O vacancy in amorphous In–Ga–Zn–O with a cation ratio In:Ga:Zn of 1:1:2, sample-averaged, E_F = CBM, ½O2 reference by HISS (remark: a learned potential made the glass; not checked against measurements) -> min. E_f over sites (charge state +2) 3.32 eV, min. E_f over sites (charge state 0) 2.86 eV
H_i in a-InGaZnO4, E_F at CBM, ½H2 as reference state, 168-atom structure no. 6 by HISS (remark: a learned potential made the glass; not checked against measurements) -> min. E_f over sites (charge state +1) -0.70 eV, formation energy of the charge -1 defect at its most stable site, with only hydrides counted in the -1 state 0.52 eV, defect formation energy at the lowest-energy site (q = -1, OH beside two trapped electrons) 0.17 eV